First-principles data

PET-OMat-S (machine-learned potential) predicts that a boron-for-cadmium substitution (B_Cd) in ordered Mg0.8Cd0.2O [I4/m] (1-in-4 replacement) has a substitution energy E_sub of -0.2 eV. PBEsol gives a molybdenum-for-tantalum substitution (Mo_Ta) in NbTaTiC3 [P3m1] (1-in-4 replacement) (remark: doubtful: it includes the strain energy of another functional's geometry) a substitution energy E_sub of 1.5 eV. PBEsol predicts that a cadmium-for-aluminum substitution (Cd_Al) (site 1 of 4) in ordered Ga0.125Al0.875N [Cmmm] (1-in-14 replacement) has a substitution energy E_sub of 6.6 eV. MACE-MPA-0 (machine-learned potential) gives a zinc-for-aluminum substitution (Zn_Al) in θ-CuAl2 [I4/mcm] (1-in-16 replacement) a substitution energy E_sub of 0.2 eV.